rhombohedral Ti5Si (R32, #155) / rSCAN / density of states N(E) averaged over approximately EF ± 0.2 eV: 0.820 states/eV per atom
monteponite (cadmium(II) oxide), uniaxially strained by -1.5% along [001] / HSE / computed bandgap energy: 0.82 eV [measured: unstrained CdO (Fm-3m): optical gap 2.3 eV (direct)]
cubic GaFe2Ti (Fm-3m, #225), +1.5% biaxial strain parallel to (001) / r²SCAN (remark: doubtful: the cells may differ in a second way, such as a distortion that only some of them made, so their differences needn't come from the stated change) / density of states N(E) averaged over approximately EF ± 0.2 eV: 0.947 states/eV per atom
AgCuAu2Sn2 (Immm), -1% uniaxial strain along [100] / r²SCAN / volume per atom: 19.2 A^3/atom